Calculated properties

r²SCAN+U gives CoV2O5 (C2/c, monoclinic) a largest atomic moment of 2.60 μB, a magnetisation of 0.60 T and a lead of parallel spins over the best other order of 2 meV per magnetic atom.
r²SCAN+U gives Ni2PtO4 (Imma) a largest atomic moment of 1.67 μB, a magnetisation of 0.00 T and a lead of parallel spins over the best other order of -30 meV per magnetic atom.
DFT (r2SCAN) predicts that L12-ordered NiPd3 has a largest atomic moment of 1.05 μB, a magnetisation of 0.42 T, a size of the spin polarisation at Fermi level of 71 % and a lead of parallel spins over the best other order of 77 meV per magnetic atom.
r²SCAN+rVV10 predicts that ZrMnP2S (P2_1/m, monoclinic) has a largest atomic moment of 3.98 μB, a magnetisation of 0.00 T, a size of the spin polarisation at Fermi level of 0.00 % and a lead of parallel spins over the best other order of -28 meV per magnetic atom.
DFT (r2SCAN) gives Gd2IrO5 (P2_1, monoclinic) a largest atomic moment of 6.86 μB, a magnetisation of 0.00 T and a lead of parallel spins over the best other order of -9 meV per magnetic atom.
DFT (r2SCAN) gives Fe5Pt2 (C2/m) a largest atomic moment of 3.06 μB, a magnetisation of 2.00 T, a size of the spin polarisation at Fermi level of 63 % and a lead of parallel spins over the best other order of 99 meV per magnetic atom.
r²SCAN+U gives CoHfO3 (P6_3mc, hexagonal) (remark: the magnetic order is undecided) a largest atomic moment of 2.52 μB and a magnetisation of 0.00 T.
DFT (r2SCAN) predicts that FeCoB (Ima2, orthorhombic) has a largest atomic moment of 2.51 μB, a magnetisation of 1.63 T, a size of the spin polarisation at Fermi level of 60 % and a lead of parallel spins over the best other order of 141 meV per magnetic atom.
r²SCAN+U predicts that Y3NiO6 (P2/m, monoclinic) has a largest atomic moment of 0.94 μB, a magnetisation of 0.00 T and a lead of parallel spins over the best other order of -1 meV per magnetic atom.
DFT (r2SCAN) predicts that TaCo3 (R-3m, rhombohedral) has a largest atomic moment of 0.99 μB, a magnetisation of 0.46 T, a size of the spin polarisation at Fermi level of 91 % and a lead of parallel spins over the best other order of 14 meV per magnetic atom.
r²SCAN+rVV10 predicts that PbBiFeMoO6F (Cc, monoclinic) has a largest atomic moment of 3.77 μB, a magnetisation of 0.00 T and a lead of parallel spins over the best other order of -102 meV per magnetic atom.
r²SCAN+U+rVV10 gives CuFe2Cl6 (Cc, monoclinic) a largest atomic moment of 3.54 μB, a magnetisation of 0.00 T and a lead of parallel spins over the best other order of -14 meV per magnetic atom.
r²SCAN+U predicts that LiMn4FeW2O12 (P1, triclinic) has a largest atomic moment of 4.13 μB, a magnetisation of 0.52 T and a lead of parallel spins over the best other order of -72 meV per magnetic atom.
DFT (r2SCAN) gives Mn2Ni2GeTe (I-42d, tetragonal) a largest atomic moment of 3.77 μB, a magnetisation of 0.98 T, a size of the spin polarisation at Fermi level of 63 % and a lead of parallel spins over the best other order of 175 meV per magnetic atom.
hybrid DFT (HSE06) predicts that TaMo2O6 (P4_2nm, tetragonal) has a largest atomic moment of 1.56 μB and a magnetisation of 0.00 T.
DFT (r2SCAN) gives PrCd3O5 (P-6m2, hexagonal) (remark: 4f moments left out; the magnetic order is undecided) a largest atomic moment of 0.30 μB, a magnetisation of 0.08 T, a size of the spin polarisation at Fermi level of 100 % and a lead of parallel spins over the best other order of 0.0 meV per magnetic atom.
DFT (r2SCAN) predicts that MgHfAl (Imma, orthorhombic) has a largest atomic moment of 0.40 μB, a magnetisation of 0.00 T, a size of the spin polarisation at Fermi level of 0.00 % and a lead of parallel spins over the best other order of -5 meV per magnetic atom.
r²SCAN+rVV10 predicts that Bi2ZnFeTe5 (P2/c) has a largest atomic moment of 3.28 μB, a magnetisation of 0.00 T and a lead of parallel spins over the best other order of -161 meV per magnetic atom.
r²SCAN+U predicts that Gd2Cr2O7 (I4_1/a, tetragonal) has a largest atomic moment of 6.81 μB, a magnetisation of 1.66 T and a lead of parallel spins over the best other order of 7 meV per magnetic atom.
DFT (r2SCAN) predicts that Co3B2 (Cmmm, orthorhombic) has a largest atomic moment of 1.71 μB, a magnetisation of 1.01 T, a size of the spin polarisation at Fermi level of 28 % and a lead of parallel spins over the best other order of 22 meV per magnetic atom.
DFT (r2SCAN) gives Zn3RuO5 (Pmn2_1, orthorhombic) a largest atomic moment of 1.02 μB, a magnetisation of 0.00 T and a size of the spin polarisation at Fermi level of 0.00 %.
r²SCAN+rVV10 predicts that NiSe4 (P2_1, monoclinic) has a largest atomic moment of 1.13 μB, a magnetisation of 0.00 T and a size of the spin polarisation at Fermi level of 41 %.
DFT (r2SCAN) gives GdIn2O4 (P-3m1, trigonal) (remark: the magnetic order is undecided) a largest atomic moment of 6.86 μB, a magnetisation of 0.00 T, a size of the spin polarisation at Fermi level of 0.00 % and a lead of parallel spins over the best other order of -4 meV per magnetic atom.
DFT (r2SCAN) predicts that Cu3Co6Se8 (P-4m2) has a largest atomic moment of 2.19 μB, a magnetisation of 0.00 T, a size of the spin polarisation at Fermi level of 0.00 % and a lead of parallel spins over the best other order of -120.5 meV per magnetic atom.